| Crystal | Symmetry | Case | Method | Remark | Result |
|---|---|---|---|---|---|
| Al7 As1 In1 N5 P2 | Pm | - | HSEsol | - | average volume per atom 14.2 Å^3/atom |
| WC | Fm-3m | on the lattice of TiC | r2SCAN-L | doubtful | average Fermi velocity 7.387 10⁵ m/s |
| Co1 Nb3 | Fm-3m | - | DFT (r2SCAN) | without LO-TO splitting | maximum zone-center phonon frequency (no LO-TO splitting) 239 cm⁻¹ |
| C2 N2 Ta1 V3 | P3m1 | - | MS0 | doubtful: it includes the strain energy of another functional's geometry | formation energy from the elements -0.56 eV atom⁻¹ |